Computed values

## InTaO4 (I41/a)
HISS results
computed smallest valence-to-conduction band gap at the same k-point: 5.311 eV

## SrSnS3 (Pnma), using the CaSnS3 cell parameters
HSE06 results
computed smallest valence-to-conduction band gap at the same k-point: 1.740 eV